According to LAK on r2SCAN geometries, an O atom (bonded to 2 In, 1 Ga and 1 Zn; 3.49 Å from the defect) at an O vacancy (charge 0; the missing O was bonded to 2 In, 1 Ga and 1 Zn; nearest metals Zn at 1.7 Å, Ga at 2.0 Å, In at 2.4 Å, In at 2.6 Å and Ga at 3.2 Å) in amorphous In-Ga-Zn oxide (In:Ga:Zn = 4:1:1) (remark: such values missed their lab check; a learned potential made the glass) has a C_Q (e²qQ/h) of ¹⁷O of 2.33 MHz.
According to HSE06+D3(BJ), an O vacancy with added 2 H near the interface of amorphous HfO2 on monolayer WS2 (1.1 Å into the amorphous HfO2 from interface 1) (remark: one site in one model; the defect moves or rebonds away from this site; a lower structure may be missing; not checked against measurements) has a binding energy (positive if bound) relative to 2 separate atoms of interstitial H 5.6 Å into the amorphous HfO2 (Fermi level at the CBM of monolayer WS2) of -0.22 eV.
According to DD-PBE0 on HSE06 geometries, a substitutional Co impurity at the B site in c-boron nitride (charge +1, spin 1/2, about Cs symmetry) has a total net spin on boron atoms of 0.04 electrons, a total net spin on cobalt atoms of 0.82 electrons and a total net spin on nitrogen atoms of 0.14 electrons.
At the DD-RSH-CAM + a hydrogenic model with r2SCAN's band mass level, a substitutional S impurity at the As site in cubic Al8SbAs7 (F-43m, No. 216) (an ordered alloy, on the 24g site with 4 Al neighbours at a mean 2.47 Å) (remark: this method missed its lab check) shows a (+/0) thermodynamic transition level above the valence band edge of 1.75 eV and a (+/0) thermodynamic transition level below the conduction band edge of 0.03 eV.
At the PBEsol ΔSCF on r2SCAN+rVV10 geometries level, a C atom (bonded to N and 3 C; C-N 1.48 Å, C-C 1.54 to 1.57 Å) of intact adsorbed W(NtBu)2(NMe2)2 on bare β-Si3N4 (0001) surface (coverage 0.67 per nm²) (remark: not checked against measurements; the surface is metastable, as it has a lower form; partly dissociated, with a bond stretched by over 18%) shows a core-level C 1s binding-energy shift (relative to C bonded to N and 3 C in gaseous W(NtBu)2(NMe2)2) of 1.44 eV.
At the r2SCAN level, a Zn atom (bonded to 3 O at 1.88 to 1.92 Å) in amorphous indium zinc oxide with an atomic In:Zn ratio of 1:3 (defect-free, quenched sample 6) (remark: such values missed their lab check; a learned potential made the glass) shows a ⁶⁷Zn quadrupole coupling C_Q (eQV_zz/h) of 55.0 MHz and an EFG tensor asymmetry of 0.25.
At the PBEsol ΔSCF on r2SCAN+rVV10 geometries level, a surface Si atom (bonded to 4 Ti and 2 Si, and to S of the adsorbate; level with the adsorbate-free surface's top heavy atom) beside intact adsorbed COS on bare C54-TiSi2(001) (coverage 0.64 per nm²) (remark: its lab check passed, but had no case like this; the thin slab distorts; the surface is metastable, as it has a lower form; partly dissociated, with a bond stretched by over 18%) shows a binding energy of the Si 2p3/2 photoemission line (zero at the Fermi level, calibrated using one measured line) of 99.93 eV and a Si 2p3/2 core-level shift with respect to the substrate line of 0.78 eV.
At the HSE06 ΔSCF on r2SCAN+rVV10 geometries level, a C atom (in a molecule with no bond to the surface; bonded to 2 H, C and Si) of intact adsorbed (3-aminopropyl)triethoxysilane on hydroxylated α-Al2O3(0001) surface with 15.3 bridging OH groups per nm² (coverage 0.73 per nm²) (remark: its lab check passed, but had no case like this) shows an E_B(C 1s) (adsorbate-free surface E_vac = 0, calibrated to one experimental line) of 289.04 eV.
At the r2SCAN level, an O atom (bonded to 2 In and 1 Ga; 3.46 Å from the defect) at an O vacancy with one H 3.2 Å away (charge -1; as H on metal; the missing O was bonded to 3 In and 1 Ga; the metals nearest to the vacant site are Ga at 1.7 Å, In at 1.8 Å, In at 2.5 Å, Ga at 3.6 Å and Ga at 3.7 Å) in amorphous indium gallium oxide with an atomic In:Ga ratio of 1:1 (remark: not checked against measurements; a learned potential made the glass; metals trap two of the electrons, and in HSE06 such forms are almost never as stable as charge +1; without the cell's charged background, about 0.2 eV higher per unit of positive charge; with the core hole its sign may differ) shows an O 1s binding energy shift in the initial-state approximation, relative to the O mean in the pristine film of -0.44 eV and an O 1s binding energy shift without final-state effects, relative to the same atom in the absence of the defect of -0.28 eV.
According to r2SCAN, a Si dangling bond (backed by three Si, a centre of the Pb family) with added H near the interface of SiO2 layer on Si(001) (1.0 Å into the Si from interface 1) (remark: one site in one model; this method missed its lab check) has a Si-H bond distance, charge state 0 of 1.495 angstrom, a harmonic Si-H stretching-mode wavenumber (q = 0) of 2149 cm^-1, an anharmonic Si-H stretch wavenumber, charge state 0 of 2079 cm^-1, a harmonic Si-D bond-stretching wavenumber, charge state q = 0 of 1546 cm^-1 and an anharmonic Si-D stretching frequency, charge state 0 of 1510 cm^-1.
According to DD-RSH-CAM, a substitutional Ce impurity at the Mg site in normal spinel magnesium aluminate (remark: not checked against measurements) has a luminescence band width at 300 K for capture of an electron by the defect with charge +2 of 0.86 eV.
At the optB88-vdW//rev-vdW-DF2 level, HCOOH* → HCOO* + H* on Rh(211) at a MeCp precoverage of 1.7 nm⁻² (1.78 nm² cell) (remark: not checked against measurements; the layer has a lower arrangement that the search missed) shows a reaction energy for separately adsorbed reactants and products of -1.00 eV.
According to r2SCAN, Pt interface diffusion at the Rh(111) ∥ α-quartz SiO2(0001) CSL interface (O-terminated) (matched at 13:4 surface cells, rotated by 13.9°, SiO2 strained by -1.5% and -1.5%) (remark: this method missed its lab check; an idealized interface) has an Arrhenius activation energy for diffusion along [-101], including any point-defect formation term of 2.55 eV, an Arrhenius activation energy for diffusion along [1-21], including any point-defect formation term of 2.55 eV, a minimum activation energy over directions, referenced to bulk diffusion of -1.05 eV and a minimum Q_gb plus segregation energy, relative to lattice diffusion of -1.19 eV.
According to PBEsol on rescaled r2SCAN geometries, P trapped at a vacancy of Ta in TaC (Fm-3m) (P next to 3 C) (remark: not checked against measurements; the small cell strains the interstitial, raising its energy) has a binding energy of interstitial phosphorus to the vacancy excluding ZPE (positive for attraction) of 6.69 eV and a trapping energy of interstitial phosphorus at the vacancy (positive if trapping is favourable, including r2SCAN zero-point energy) of 6.72 eV.
At the r2SCAN on HSE06 geometries level, a complex of a substitutional W impurity at the Hf site and a substitutional Sc impurity at the Hf site in monoclinic hafnium oxide (P21/c, No. 14) (charge +2, spin 1/2, about C1 symmetry, nucleus: Sc with 7 O at 2.09 to 2.30 Å, part of the defect, 2.18 Å from the atom with the most spin) (remark: not checked against measurements; the sign means little, as η is near 1) shows a ⁴⁵Sc quadrupolar coupling constant C_Q of 9.49 MHz.
According to r2SCAN+rVV10//rev-vdW-DF2, the reaction of adsorbed MoCl4 with adsorbed H to form adsorbed MoCl3 and adsorbed HCl on the Si-terminated (110) facet of Mo5Si3 (remark: the same calculation in rev-vdW-DF2 missed its lab check; a bond is so stretched that an adsorbate may be little more than its pieces; the barrier may be far too high, as the path may not begin at the reactant's lowest pose; the path may not begin at the reactant's pose; only an estimate, as no saddle converged; further bonds break past the saddle) has an E_a relative to separately adsorbed reactants of 2.28 eV.
According to RPBE//r2SCAN+rVV10, the etch step (*Ge)2(*GeH)Ge• + CH2F2(g) → (*Ge)2(*GeH)GeF + CH2F(g) (the dangling bond taking F from CH2F2) on Ge(100)(2×1) with two H atoms per dimer (one on each Ge) (1.28 nm² cell) (remark: not checked against measurements) has an energy change on adsorption of the intact reactant (negative if bound) of 0.15 eV, an energy of the separated products relative to the separated reactants of 0.44 eV, an energy of the adsorbed products relative to the separated reactants of 0.58 eV and a desorption energy of the gas-phase product of -0.14 eV.
At the r2SCAN+rVV10 level, a wurtzite Al0.67Sc0.33N(0001) thin-film capacitor with its top and bottom Mo(110) electrodes shorted together (8 cation planes thick, ordered alloy with zigzag chains of the rarer cation, bcc Mo strained to fit the film, abrupt single-domain model, with Hf in place of all the outermost cations at its top interface, polarized away from the top interface, planes counted from the interface that the polarization points away from) (remark: not checked against measurements) shows an out-of-plane component of the cation–anion relative polar displacement for cation layer 1 of 0.54 angstrom, an out-of-plane component of the cation–anion relative polar displacement for cation layer 2 of 0.52 angstrom, an out-of-plane component of the cation–anion relative polar displacement for cation layer 3 of 0.51 angstrom, an out-of-plane component of the cation–anion relative polar displacement for cation layer 4 of 0.52 angstrom, an out-of-plane component of the cation–anion relative polar displacement for cation layer 5 of 0.52 angstrom and an out-of-plane component of the cation–anion relative polar displacement for cation layer 6 of 0.52 angstrom.
At the HSE06 on r2SCAN geometries level, a Zn atom (bonded to 5 O at 2.05 to 2.19 Å) in amorphous indium zinc oxide with an atomic In:Zn ratio of 1:5 (defect-free, quenched sample 4) (remark: such values missed their lab check; a learned potential made the glass) shows a ⁶⁷Zn quadrupole coupling C_Q (eQV_zz/h) of 9.0 MHz.
At the RPBE ΔSCF on r2SCAN+rVV10 geometries level, a surface Ru atom (bonded to 9 Ru, and to 2 C of the adsorbate; 0.1 Å above the adsorbate-free surface's top heavy atom; one of 2 alike) beside intact adsorbed CpH on bare (0001)-oriented ruthenium surface (coverage 0.99 per nm²) (remark: its lab check passed, but had no case like this) shows a binding energy of the Ru 3d5/2 photoemission line (zero at the Fermi level, calibrated using one measured line) of 279.74 eV and a Ru 3d5/2 core-level shift with respect to the substrate line of -0.26 eV.
At the HSE06-D3(BJ)//r2SCAN+rVV10 level, the reaction Zr* + 4 F* + 4 Si(CH3)3(OCH3)(g) → Zr vacancy + Zr(OCH3)4(g) + 4 SiF(CH3)3(g) at a top Zr atom (originally bonded to 6 F) on ZrF4(-111) in the β phase (1.80 nm² cell) (remark: r2SCAN+rVV10 missed its lab check on which materials etch) shows a ΔE_rxn per atom removed (overall reaction) of 2.12 eV.
According to HSE06, Mo on Mg's site in Mg3CdTe4 (P-43m) (an ordered alloy, with the pure elements as reservoirs) (remark: a hybrid suits this metal reservoir poorly; not checked against measurements) has a formation energy with the Fermi level at midgap of 3.89 eV, a ground-state defect charge for E_F − E_V = E_g/2 of 0.00 e, a formation energy in the +2 charge state with the Fermi level at the valence band maximum of 2.14 eV, a formation energy in the +1 charge state with the Fermi level at the valence band maximum of 2.67 eV, a formation energy in the 0 charge state with the Fermi level at the valence band maximum of 3.89 eV and a formation energy in the -1 charge state with the Fermi level at the valence band maximum of 6.03 eV.
According to r2SCAN+rVV10, the band of the C-H stretch of CH3 bonded to Mo and Si (the 3rd highest in wavenumber of 3 such; one mode per cell) at the reacting site before the step F* + SiMe3* → SiMe3F (earlier: SiMe3F dissociates at its bond to F) on bare Mo(110) (1.1 nm² cell) (remark: not checked against measurements) has a per-cell infrared absorption intensity for light polarized normal to the surface of 0.5 km/mol.
At the ωB97M-V/SMD//B3LYP-D4 level, the breaking by HF2⁻ in the presence of NH4⁺, in water, of the Si-Si bond of a corner SiH-Si on a ten-atom silicon cage capped with H (a (111)-face cluster model of silicon) (3 further explicit waters, etchant at 1 mol/L, its parts already together, associative path) (remark: this method missed its lab check; no saddle was found, so a constrained structure stands in for it) shows a ΔG_TS2 (Si-Si breaking, T = 25 °C, relative to the free reactants) of 115.4 kJ mol⁻¹.
According to dielectric-dependent r2SCAN hybrid on r2SCAN geometries, F_C substitutional defect at a 90° Shockley partial with C core in cubic silicon carbide (F-43m, No. 216) (Burgers vector 1/6⟨112⟩, line along ⟨110⟩, glide plane (111), core structure: glide set, with the double-period reconstruction, one defect per 12.3 Å of line) (remark: the same calculation in r2SCAN missed its lab check in Si) has a binding energy to the dislocation (positive = attractive) for a mid-gap Fermi level, charge state +1 at the core and +2 in the bulk of 3.70 eV.
According to ωB97M-V//ωB97X-D3(BJ), the protonolysis reaction Ta(CH3O)5(g) + HCl(g) → Ta(CH3O)4Cl(g) + CH3OH(g) (remark: this method missed its lab check on activation energies) has an enthalpic barrier at 298 K from infinitely separated reactants along the singlet reaction path of -27.7 kJ mol⁻¹.
According to r2SCAN, Zr_Si at the CoSi2(111) (Si-terminated)/TaN(0001) (WC-type, Ta-terminated) coincidence interface (substituting for Si 2.4 Å from the interface plane, one solute atom per 0.86 nm², matched at 7:12 surface cells, rotated by 10.9°, TaN strained by -2.2% and -2.2%) (remark: not checked against measurements; an idealized interface, with no sites tried inside the TaN) has an E_seg relative to a substitutional site in bulk CoSi2 (negative if bound) of -1.30 eV.
At the HSE06 ΔSCF on r2SCAN geometries level, an O atom (of a hydroxyl; neighbours Ga at 1.87 Å (which has 4 O), Zn at 2.01 Å (4 O), Zn at 2.19 Å (5 O); H at 1.027 Å; 1.03 Å from the defect) at interstitial H (charge -1; as a hydroxyl; nearest metals Ga at 2.4 Å, Zn at 2.5 Å, Zn at 2.5 Å, Ga at 2.6 Å and Ga at 2.7 Å) in amorphous gallium zinc oxide with an atomic Ga:Zn ratio of 5:1 (remark: a learned potential made the glass; metals trap two of the electrons; includes a lasting rearrangement of the glass; without the cell's charged background, about 0.2 eV higher per unit of positive charge) shows an O 1s chemical shift in binding energy, referenced to the average of all O sites in the defect-free film of 1.02 eV.
According to r2SCAN, an O atom (neighbours Ga at 1.81 Å (which has 4 O), Ga at 1.82 Å (4 O), In at 2.13 Å (6 O)) in amorphous indium gallium oxide with an atomic In:Ga ratio of 1:5 (defect-free, quenched sample 4) (remark: not checked against measurements; a learned potential made the glass) has an O 1s binding energy shift in the initial-state approximation, relative to the O mean in the pristine film of -0.24 eV.
According to r2SCAN+rVV10 with HSE06 band edges, a substitutional Mo impurity at the Pb site in rock salt lead selenide (in the growth that favours it most, with chemical potentials relative to the elements of 0 eV for Mo and -0.2 eV for Pb) (remark: the defect may not keep this charge in a larger cell; not checked against measurements) has a formation energy in the +4 charge state with the Fermi level at the valence band maximum of 0.99 eV and a formation energy in the +3 charge state with the Fermi level at the valence band maximum of 1.17 eV.
At the optB88-vdW//rev-vdW-DF2 level, the reaction AlCl3* → AlCl2* + Cl* on Al-terminated RuAl(100) precovered with 1.9 tmm per nm² (1.07 nm² cell, tmm: trimethylenemethane) (remark: the same calculation in rev-vdW-DF2 missed its lab check on clean surfaces' barriers; the saddle has no imaginary mode on a rigid slab; the saddle is mainly another motion than the bond's breaking) shows a barrier height from the adsorbed reactant to the transition state of 1.08 eV and a transition-state energy relative to the gas-phase reactant of -1.56 eV.
At the PBEsol ΔSCF on r2SCAN+rVV10 geometries level, a surface Ta atom (bonded to 5 N, and to C of the adsorbate; 0.4 Å below the adsorbate-free surface's top heavy atom; one of 2 alike) beside intact adsorbed W(CO)6 on bare, distorted (100) surface of cubic TaN (coverage 0.65 per nm²) (remark: its lab check passed, but had no case like this; the thin slab distorts; the surface is metastable, as it has a lower form; a lower magnetic state wasn't used; the slab is probably too thin, so it may be 0.4 eV off) shows a Ta 4f7/2 core-level shift with respect to the substrate line of -0.51 eV.